Simulation summary

formula	symmetry	system	method	density of states N(E) averaged over approximately E_F ± 0.4 eV [states/eV per atom]
Ge4IrNiZr2	Pm	-	DFT (r2SCAN)	0.366
HfN3Y2	I4/mmm	substitutional tantalum impurity at the yttrium site, substitution level 1/10	r2SCAN-L	0.209
Ge2LaNiRu	I-4m2	neutral germanium antisite on the ruthenium site, 25-atom simulation cell	vdW-DF2	0.597
Ca3MgN	Pm-3m	Bi substituting for Mg, 1 in 8	r2SCAN+rVV10	0.623